DFT results

ωB97M-V/SMD//B3LYP-D4 with no outer waters gives [Co(NH2OH)2(H2O)4]²⁺(aq) (octahedral, quartet, ligand bound by 1 O on N and 1 amine N, protonated at O on N and amine N; ligand, in any protonation state: hydroxylamine) a Wiberg bond order from Co to the ligand's O on N of 0.23, a Co-N(amine) bond order (Wiberg) of 0.21, a lowest Co–H2O bond order (Wiberg) of 0.14 and a Co–H₂O Wiberg bond order (highest value) of 0.16.